Simulation summary

Q: What does r2SCAN give for NaNCO (R3m) (at a pressure of 2.5 GPa)?
A: The mean electron mass is 0.61 m_e.